First-principles data

reaction Ir(MeCp)(cod)* → Ir(cyclo[CCH2CH2CHCHCH2CH2CH])(MeCp)* + H* on Ir(211) precovered with 7.7 CO per nm², 1.82 nm² cell, cod: 1,5-cyclooctadiene | RPBE//rev-vdW-DF2 (remark: it binds differently on the clean surface) | ΔE<sub>a</sub>,app (covered − clean), with gas-phase reference states 5.95 eV
clean Ru(0001), band of the skeletal bend at CH bonded to two C and Ru (mixed with the Ru-C stretch of CH bonded to two C and Ru; the lower in wavenumber of 2 such; one mode per cell) at the reacting site after the step C5H5* → C5H4* + H* (earlier: Cp is adsorbed alone), cell covering 1.0 square nanometres | DFT-PBEsol (remark: not checked against measurements; the product may have lower forms) | IR intensity per cell from the dynamic dipole normal to the surface 0.0 km/mol